{"compound": "NiCu", "space_group": "Cmmm", "system": "at a pressure of 12 GPa", "method": "DFT (PBE)", "average v_F [10⁵ m/s]": 3.392}
{"compound": "ZrCo3B2", "space_group": "P6/mmm", "method": "DFT (LDA)", "calculated VBM–CBM gap [eV]": 0.00}
{"compound": "Ta5NbN3", "space_group": "Cm", "method": "DFT (PBEsol)", "D(E) averaged from about 0.2 eV below to about 0.2 eV above E_F [states/eV per atom]": 0.363}
{"compound": "Ge2HfN4", "space_group": "Cc", "system": "+0.5% biaxial strain parallel to (100)", "method": "B3LYP", "calculated direct gap E_g,dir [eV]": 3.127}